## tetragonal FeCo₂CSn (space group P4/mmm, no. 123), +0.75% isotropic strain within the (001) plane
WC results
DOS near EF (about ±0.2 eV): 0.883 states/eV per atom
DOS spin polarization near EF: 4.52 %
largest local spin magnetic moment μ_spin: 0.952 μ_B